tetragonal Al12AgNiRh2 (space group I4/mmm), at 2 GPa / LDA / density of states N(E) averaged over approximately EF ± 0.4 eV 0.353 states/eV per atom
Zr2Sn3Se10 (space group C2/m), +2% biaxial strain in the (100) plane / PBE+D3(BJ) (remark: doubtful) / density of states N(E) averaged over approximately EF ± 0.4 eV 0.256 states/eV per atom
monoclinic Nb3HfN4 (space group C2/m) / r2SCAN+rVV10 / density of states N(E) averaged over approximately EF ± 0.4 eV 0.293 states/eV per atom
orthorhombic Ni3RuSi8 (space group Cmmm) / RPBE / density of states N(E) averaged over approximately EF ± 0.4 eV 0.264 states/eV per atom
WMo3N4 (space group P2/m) / r2SCAN / density of states N(E) averaged over approximately EF ± 0.4 eV 0.430 states/eV per atom / energy relative to the ordered C2/m structure 2.234 meV atom⁻¹
orthorhombic SnHfGa2Cu2O8 (space group Imm2), on the lattice of Cu2In2HfSnO8 / LDA / density of states N(E) averaged over approximately EF ± 0.4 eV 0.409 states/eV per atom / spin polarisation near the Fermi level -20.88 % / largest local spin magnetic moment μ_spin 0.146 μB
Tl4GaAlSb6 (space group Pm), on the lattice of In4GaAlSb6 / r2SCAN (remark: doubtful) / density of states N(E) averaged over approximately EF ± 0.4 eV 0.065 states/eV per atom
WMoIr2O8 (space group Pmmm) / PBE / density of states N(E) averaged over approximately EF ± 0.4 eV 0.367 states/eV per atom
monoclinic Ru6Ta5Ti (space group P2/m), -2% biaxial strain in the (010) plane / r2SCAN / density of states N(E) averaged over approximately EF ± 0.4 eV 0.555 states/eV per atom / E_strained − E_unstrained 17.21 meV atom⁻¹ / average in-plane stress (σxx + σyy)/2 (tensile > 0) -9.040 GPa
monoclinic Ti3NbO8 (space group Cm) / PBE / density of states N(E) averaged over approximately EF ± 0.4 eV 0.329 states/eV per atom
WNb2Mo3Co7 (space group R3m) / PW91 / density of states N(E) averaged over approximately EF ± 0.4 eV 1.161 states/eV per atom / spin polarisation near the Fermi level -7.51 % / largest local spin magnetic moment μ_spin 1.085 μB
MnFePtNi9 (space group Amm2), -1.2% biaxial strain in the (001) plane / PBEsol / density of states N(E) averaged over approximately EF ± 0.4 eV 1.165 states/eV per atom / spin polarisation near the Fermi level -31.06 % / largest local spin magnetic moment μ_spin 3.133 μB / E_strained − E_unstrained 3.924 meV atom⁻¹ / average in-plane stress (σxx + σyy)/2 (tensile > 0) -4.760 GPa
rhombohedral Re3WS4Te4 (space group R3m) / PBE (remark: doubtful) / density of states N(E) averaged over approximately EF ± 0.4 eV 0.257 states/eV per atom
hexagonal CuZr5Sb3 (space group P6_3/mcm) / AM05 / density of states N(E) averaged over approximately EF ± 0.4 eV 0.615 states/eV per atom
tetragonal Mo5Ge3 (space group I4/mcm), +1.6% biaxial strain in the (001) plane / PBE / density of states N(E) averaged over approximately EF ± 0.4 eV 0.679 states/eV per atom / E_strained − E_unstrained 9.854 meV atom⁻¹ / average in-plane stress (σxx + σyy)/2 (tensile > 0) 6.278 GPa
tetragonal Nb3Si (space group I-4), -2.25% biaxial strain in the (001) plane, other dimensions held / AM05 / density of states N(E) averaged over approximately EF ± 0.4 eV 0.708 states/eV per atom